First-principles data

Lu4CSeS (space group Imma)
functional: WC
density of states within about 0.4 eV of the Fermi level: 0.480 states/eV per atom